Q: What does a mean-field microkinetic model on rev-vdW-DF2 (worse than guessing on published processes) give for thermal ALD of iridium on Ir(100) with Ir(CH2CHCH2)(CO)3 as the precursor, followed by O2 and then H2 (doses: 10 Pa for 2 s then 100 Pa for 10 s then 100 Pa for 10 s, with 5 s purges) (remark: this model missed its lab check; the precursor already loosens a ligand as it lands; the model has no sink for the precursor's carbon, so any that stays limits growth; self-limited growth, with solid C favoured)?
A: The net Ir growth per cycle (100 °C) is 0.89 atoms/nm².